Q: What does vdW-DF-C09 give for the Cu_Ca defect (site 1 of 3) in ZnCaO2 in #156 (1 in every 12 substituted)?
A: The total spin moment ms of the cell is 1 Bohr magnetons and the highest spin magnetic moment among all atomic sites is 0.544 Bohr magnetons.

Q: What does PBE give for the (11-20) face of AlInPSb in #160 (film thickness 8.4 Å) (remark: doubtful: it includes the strain energy of another functional's geometry)?
A: The surface energy γ is 0.26 J/m^2.

Task: estimate the PBE result for the V_Ag^{0} defect in φ-In2Ag (24-atom host supercell).
Answer: average outward displacement of the defect's nearest neighbors -0.097 Å and largest displacement of a host atom 0.108 Å

Task: estimate the PET-OMat-S+D3(BJ) (machine-learned potential) result for GaIn4P4As in #8.
Answer: enthalpy of formation -0.21 eV per atom

Q: What does PBEsol give for the V_Ti^{0} defect (site 3 of 3) in Ti3HfBe4Si4 in #10 (24-atom host supercell)?
A: The average outward displacement of the defect's nearest neighbors is -0.046 Å and the largest displacement of a host atom is 0.132 Å.

Q: What does PBEsol give for the O_N defect (next to 1 Al and 3 Ga) in ordered Ga0.5Al0.5N in #156 (-2% biaxial strain in the (0001) plane, 1/18 doping)?
A: The calculated width of the largest electronic gap close to EF is 2.461 eV and the calculated energy gap between occupied and unoccupied states is 0.000 eV.

Q: What does PBEsol give for the V_Li^{0} defect (site 1 of 2) in Al2GaLi3O6 in #12 (36-atom host supercell)?
A: The average outward displacement of the defect's nearest neighbors is 0.051 Å and the largest displacement of a host atom is 0.067 Å.

Task: estimate the SevenNet-0+D3(BJ) (machine-learned potential) result for MgGeBr6 in #146.
Answer: shear modulus (VRH average) 5.78 GPa, Hill Young's modulus EH 15.04 GPa, c11 32.90 GPa, c12 12.53 GPa, c13 3.89 GPa and c33 16.45 GPa